Simulation summary

compound	system	method	d(Ir–H) for the bond broken by the reaction [angstrom]	Ir–H Mayer BO (bond cleaved in the reaction)	r(N–H) for the bond made in the reaction [angstrom]	Mayer bond order of the new N–H bond made by the reaction
complex formed between IrH(PF3)4 and NH2 prior to the gas-phase abstraction yielding Ir(PF3)4 and NH3	doublet	ωB97X-D3(BJ)	1.62	0.72	3.29	0.00